Computed values

MACE-MPA-0 (machine-learned potential) predicts that GaBAsSb (P3m1) has a cell volume per atom of 20 Å^3/atom.
PBEsol predicts that Ga2AlP2As (P3m1) (remark: without LO-TO splitting) has a highest phonon wavenumber at q = 0 (without LO–TO splitting) of 433 1/cm.